DFT results

According to LDA, a neutral In vacancy (site 1 of 2) in CaIn2SnO6 in R3 (30-atom cell) has a total spin magnetic moment of the cell of 3 μ_B.